amorphous HfO2 with 6.7 OH per nm², reaction C4H10O3P* + H* → C4H10 + HO3P* at a full inhibitor layer of butylphosphonic acid (bound by BuPO3H2 + OH* → PC4H10O3* + H2O; 3.3 per nm²), 1.19 nm² cell by r2SCAN+rVV10 (remark: one patch of a glass that a learned potential made; other bonds change too) → d$_{TS}$(H–C) of the bond formed in the reaction 1.26 angstrom, P–C separation at the saddle point for the bond that breaks 2.10 angstrom, O–H separation at the saddle point for the bond that breaks 1.47 angstrom, TS imaginary frequency (lower bound) 581 1/cm
amorphous InGaZnO4 with 6.9 OH per nm², reaction O-H* + O-AlMe2* → (O)2AlMe* + CH4 (later ligand exchange; following O-H* + AlMe3 → O-AlMe2* + CH4; the grafted Al is bonded to one O and one OH of the surface), 1.16 nm² cell by r2SCAN+rVV10 (remark: one patch of a glass that a learned potential made) → d(H–C) at the TS (bond formed) 1.32 angstrom, d(Al–O) at the TS (bond formed) 2.83 angstrom, transition-state interatomic distance of the O–H bond broken in the reaction 1.33 angstrom, transition-state interatomic distance of the Al–C bond broken in the reaction 2.11 angstrom, lower bound on ν$_{imag}$ at the transition state 938 1/cm
SiO$_2$(101) surface (α-cristobalite) bearing 4.9 OH/nm² as single silanols, reaction Hf-O-H* + ZnEt2 → Hf-O-ZnEt* + C2H6 (next cycle's ligand exchange; following O-H* + HfCl4 → O-HfCl3* + HCl and then O-HfCl3* + H2O → O-HfCl2(OH)* + HCl and then O-HfCl2(OH)* + H2O → O-HfCl(OH)2* + HCl and then O-HfCl(OH)2* + H2O → O-Hf(OH)3* + HCl; the grafted Hf is bonded to one O and one OH of the surface), surface cell area 1.63 nm² by r2SCAN+rVV10 → d(H–C) at the TS (bond formed) 1.42 angstrom, d(Zn–O) at the TS (bond formed) 2.48 angstrom, transition-state interatomic distance of the O–H bond broken in the reaction 1.25 angstrom, transition-state interatomic distance of the Zn–C bond broken in the reaction 2.09 angstrom, lower bound on ν$_{imag}$ at the transition state 1176 1/cm
a-Al$_2$O$_3$ slab with 7.2 surface OH per nm², reaction C6H6O3P* + H* → C6H6 + HO3P* at a full inhibitor layer of phenylphosphonic acid (bound by PhPO3H2 + OH* → PC6H6O3* + H2O; 3.6 per nm²), 1.11 nm² surface unit cell by r2SCAN+rVV10 (remark: one patch of a glass that a learned potential made; the slab has a lower form) → d$_{TS}$(H–C) of the bond formed in the reaction 1.39 angstrom, P–C separation at the saddle point for the bond that breaks 2.08 angstrom, O–H separation at the saddle point for the bond that breaks 1.23 angstrom, TS imaginary frequency (lower bound) 1402 1/cm, ΔE$_{ZPE}$‡ -0.16 eV